Compound; Case; Functional; Remark; Result
the reaction SiOC(CH3)(CHC(CH3)(O))* → acac* + Si* on Cu(111); acac: acetylacetonate; rev-vdW-DF2; not checked against measurements; reaction energy E_rxn, non-interacting separate adsorbates 0.58 eV
the reaction RuO(dmpd)* → RuO* + dmpd* on Ru(10-11); dmpd: 2,4-dimethylpentadienyl; optB88-vdW//rev-vdW-DF2; this method puts whole depositions too far uphill; reaction energy E_rxn, non-interacting separate adsorbates -0.13 eV
Ni(CH2CHCH2)2(ads) → Ni(CH2CHCH2)(ads) + CH2CHCH2(ads) on mixed-terminated (Al/Ni) NiAl(110); -; RPBE//rev-vdW-DF2; this method puts whole depositions too far uphill; reaction energy E_rxn, non-interacting separate adsorbates -0.67 eV
H/Si(001)-(2×1), H-covered everywhere but the reaction site; "reaction BH2* + H* → BH* + H2(g) (elimination from an adsorbed fragment; the group's H leaves with the other site's H) at neighbouring atoms of two dimers in one row (Ge-BH2 and Ge-H), 2.36 nm² slab cell"; HSE06-D3(BJ)//r2SCAN+rVV10; "not checked against measurements; other bonds change too; the path's product lies well above the lowest; the surface rearranged as it relaxed"; "reaction energy to the separated products 2.17 eV; ΔE_rxn (adsorbed products, before desorption) 2.07 eV; energy of desorption of the gaseous product 0.09 eV"
amorphous HfO2 with 6.7 OH per nm²; "reaction [C4H9S]* + HfCl4 → Cl* + [C4H9S]HfCl3 at a full inhibitor layer of butanethiol (bound by BuSH + OH* → C4H9S* + H2O; 3.3 per nm²), 1.19 nm² cell"; optB88-vdW//r2SCAN+rVV10; "not checked against measurements; one patch of a glass that a learned potential made"; ΔE_rxn (separated reactants → separated products) 0.47 eV
clean Mo(110) surface; reaction butanal → C4H7O* + H* (by C-H scission), lateral cell area: 1.12 nm²; r2SCAN+rVV10; not checked against measurements; reaction energy to the adsorbed products, relative to the separated reactants -2.87 eV
the reaction Mo(NH)Br* → Mo(NH)* + Br* on Mo/N-terminated β-Mo2N(001); -; r2SCAN+rVV10//rev-vdW-DF2; "this method puts whole depositions too far uphill; the program warned about an electronic state"; reaction energy E_rxn, non-interacting separate adsorbates 0.72 eV
otherwise clean 2×1-reconstructed Si(001) with one Ga atom at the closest like top site that shares no bond with the site; reaction H* + H* → H2(g) (recombinative desorption) at the two atoms of one dimer (Si-H and Si-H), 2.36 nm² slab cell; rev-vdW-DF2//r2SCAN+rVV10; not checked against measurements; "reaction energy to the separated products 1.82 eV; ΔE_rxn (adsorbed products, before desorption) 1.76 eV; energy of desorption of the gaseous product 0.06 eV"
the reaction Pt(CH2CHCH2)* → Pt(CH2CHCH)* + H* on Si-terminated PtSi(011) (axes b < a < c); -; rev-vdW-DF2; this method puts whole depositions too far uphill; reaction energy E_rxn, non-interacting separate adsorbates -0.09 eV
clean InN (11-20); reaction Ge (adatom) + In (top layer) → Ge (top layer) + In (adatom) (an adatom's exchange into the top layer), 1.40 nm² slab cell; HSE06-D3(BJ)//r2SCAN+rVV10; not checked against measurements; E_rxn -1.46 eV
elementary step CH3CHC* + * → CH2CHC* + H* on NiSi2(111) with Si termination; -; RPBE//rev-vdW-DF2; not checked against measurements; reaction energy E_rxn, non-interacting separate adsorbates 0.13 eV
reaction Ti(C2H4)CpCl2* → TiCpCl2* + C2H4* on Al-terminated γ-TiAl(110); -; optB88-vdW//rev-vdW-DF2; this method puts whole depositions too far uphill; reaction energy E_rxn, non-interacting separate adsorbates -0.44 eV
H/GaN(0001); reaction H* + H* → H2(g) (recombinative desorption) at two neighbouring top atoms (Al-H and Ga-H), H coverage of 3/4 monolayer, surface supercell of 1.05 nm²; HSE06-D3(BJ)//r2SCAN+rVV10; not checked against measurements; "reaction energy to the separated products 2.44 eV; ΔE_rxn (adsorbed products, before desorption) 2.08 eV; energy of desorption of the gaseous product 0.36 eV"
otherwise bare Si(001)-(2×1); "reaction GeH3* → GeH2* + H* (decomposition of an adsorbed fragment; the group's H moves to a surface Si atom that is bonded to its site, and its Ge atom bonds to a surface Si atom that is bonded to its site) at neighbouring atoms of two dimers in one row (Si-GeH3 and Si-H), 2.36 nm² slab cell"; rev-vdW-DF2//r2SCAN+rVV10; "not checked against measurements; a state with two lone dangling bonds may have a lower, spin-polarized form; the path was followed in a higher electronic state"; E_rxn -0.24 eV
*Nb(CH3O)5 → *Nb(CH3O)4 + *CH3O on the Si-terminated (10-12) facet of NbSi2; -; r2SCAN+rVV10//rev-vdW-DF2; this method puts whole depositions too far uphill; reaction energy E_rxn, non-interacting separate adsorbates -0.53 eV
splitting of SiBr3CH3* into co-products SiBr3* and CH3* on the (110) face of tungsten; -; RPBE//rev-vdW-DF2; not checked against measurements; reaction energy E_rxn, non-interacting separate adsorbates -1.55 eV
the reaction CH4* → CH3* + H* on Rh(111) precovered with 6.0 CH3 per nm²; 1.01 nm² cell; optB88-vdW//rev-vdW-DF2; "not checked against measurements; the search may have missed a lower arrangement of the layer"; reaction energy E_rxn, non-interacting separate adsorbates 0.26 eV
methylated amorphous SiO2 with 2.8 × 10¹⁴ Si-CH3/cm² and 1.4 × 10¹⁴ OH/cm² (SiOCH model); reaction CF3COOH → C2HO2F3(CH3)* (in which the surface's Si-C bond parts, with what it took from the surface in brackets), lateral cell area: 1.45 nm²; HSE06-D3(BJ)//r2SCAN+rVV10; "not checked against measurements; one patch of a glass that a learned potential made; the slab may have a lower form"; reaction energy to the adsorbed products, relative to the separated reactants -1.62 eV
cyclo[CCHCHCHCH]* → cyclo[CCCHCHCH]* + H* on the Al-terminated (110) surface of Al3Ta; -; rev-vdW-DF2; not checked against measurements; reaction energy E_rxn, non-interacting separate adsorbates 0.54 eV
surface reaction cyclo[C(CH2CH3)(SiH)CHCHCHCH]* → cyclo[C(CH2CH3)(Si)CHCHCHCH]* + H* on a δ-Ni2Si(100) surface terminated by Ni (axes chosen so that b < a < c); -; optB88-vdW//rev-vdW-DF2; not checked against measurements; reaction energy E_rxn, non-interacting separate adsorbates -0.16 eV
(01-12) surface of InF3; ligand transfer F* + Sn(acac)2 → acac* + SnF(acac), which hands acac to a top In atom (originally bonded to 6 F), lateral cell area of 1.17 nm²; RPBE//r2SCAN+rVV10; not checked against measurements; ΔE_rxn (separated reactants → separated products) -0.20 eV
the reaction SiH2Cl* → SiH2* + Cl* on Si-terminated Mo3Si(110); -; optB88-vdW//rev-vdW-DF2; not checked against measurements; reaction energy E_rxn, non-interacting separate adsorbates -0.04 eV
reaction Al(CH3CH(CH2)CH3)2(CH3)* → Al(CH3CH(CH2)CH3)2* + CH3* on Al-terminated Al3Ti(110); -; r2SCAN+rVV10//rev-vdW-DF2; this method puts whole depositions too far uphill; reaction energy E_rxn, non-interacting separate adsorbates -0.23 eV
clean TiN(100) surface; "reaction Ru(tmm)(CO)3 → Ru(tmm)(CO)2* + CO* (Ru(tmm)(CO)3 = tricarbonyl(trimethylenemethane)ruthenium) at a full inhibitor layer of benzotriazole (bound by benzotriazole → C6H4N3* + ½ H2; 5.0 per nm²), less one molecule per cell,, lateral cell area: 1.78 nm²"; r2SCAN+rVV10; not checked against measurements; reaction energy to the adsorbed products, relative to the separated reactants 1.41 eV
hydroxylated monoclinic ZrO2(-111), with 4.5 bridging OH per nm², carrying the product of MoCl5 → MoCl4* + Cl*; reaction MoCl4* + H2 → MoHCl3* + HCl, lateral cell area: 1.33 nm²; HSE06-D3(BJ)//r2SCAN+rVV10; "not checked against measurements; the precursor's own reaction is doubtful; the reference surface relaxed to a lower form"; "reaction energy to the adsorbed products, relative to the separated reactants 1.40 eV; ΔE_rxn (separated reactants → separated products) 1.62 eV; energy required to desorb the gaseous product 0.22 eV"
reaction RhCp(CO)2* → RhCp(CO)* + CO* on Al/Rh-terminated RhAl(110); -; RPBE//rev-vdW-DF2; this method puts whole depositions too far uphill; reaction energy E_rxn, non-interacting separate adsorbates -0.80 eV
amorphous Si3N4 with 4.3 NH2 and 4.3 NH per nm²; "reaction N-[C2H6ClSi]* + HfCl4 → N-HfCl3* + [C2H6ClSi]Cl at a full inhibitor layer of dichlorodimethylsilane (bound by SiMe2Cl2 + H* → SiC2H6Cl* + HCl; 2.6 per nm²), 1.16 nm² cell"; rev-vdW-DF2//r2SCAN+rVV10; "not checked against measurements; its edge-sharing tetrahedra may be unusually reactive; one patch of a glass that a learned potential made; the slab has a lower form"; "reaction energy to the adsorbed products, relative to the separated reactants 0.59 eV; ΔE_rxn (separated reactants → separated products) 0.74 eV"
TaCl4* → TaCl3* + Cl* on the N-terminated ε-TaN(10-11) surface; -; optB88-vdW//rev-vdW-DF2; this method puts whole depositions too far uphill; reaction energy E_rxn, non-interacting separate adsorbates -0.72 eV
reaction IrCp(CO)* → Ir(CO)* + (Cp)* on Ir(211); -; RPBE//rev-vdW-DF2; this method puts whole depositions too far uphill; reaction energy E_rxn, non-interacting separate adsorbates -0.60 eV
dissociation of adsorbed cyclo[CH(SiCl2)CHCHCHCH] into cyclo[CH(SiCl)CHCHCHCH]* and Cl* on Co/Si-terminated CoSi2(110); -; RPBE//rev-vdW-DF2; not checked against measurements; reaction energy E_rxn, non-interacting separate adsorbates 0.23 eV
amorphous SiOₓ with x = 1.5 (modelled as Si44O66); reaction Si-O + HF → Si-F + H-O of one molecule with one Si-O bond, at one 1.63 Å bond picked as typical, with the attacked Si bonded to 3 O and 1 Si, and the leaving O to 2 Si at an angle of 146° to the bond; rev-vdW-DF2 on r2SCAN+rVV10 geometries; "the same calculation in r2SCAN+rVV10 missed its lab check on reaction energies; the glass is a bond-switching model"; energy change on reaction, starting from the free gas and the gas-free glass (negative when favoured) 0.22 eV
splitting of Co(CH2CCH2)(CO)3* into co-products Co(CO)3* and CH2CCH2* on the (0001) face of cobalt; -; optB88-vdW//rev-vdW-DF2; "this method puts whole depositions too far uphill; a ligand is bound by another atom than usual; the program warned about an electronic state"; reaction energy E_rxn, non-interacting separate adsorbates 0.14 eV